Simulation summary

r2SCAN+rVV10 run on Ag2MgNb2O4F6 in P21/c, (100) surface finished: ionization potential (semilocal DFT) = 8.24 eV, electron affinity at the semilocal level = 5.94 eV
r2SCAN+rVV10 run on LiBa3LaTeO8 in Cmcm, (010) surface (remark: the crystal distorts in a learned potential) finished: ionization potential (semilocal DFT) = 4.31 eV, electron affinity at the semilocal level = 1.00 eV
r2SCAN+U+rVV10 run on MoNiO₄ in Cmcm, No. 63, (112)-oriented surface finished: ionization potential (semilocal DFT) = 8.22 eV, electron affinity at the semilocal level = 4.63 eV
r2SCAN+rVV10 run on InLiSSe in P3̄m1, No. 164, (0001)-oriented surface finished: ionization potential (semilocal DFT) = 5.99 eV, electron affinity at the semilocal level = 4.66 eV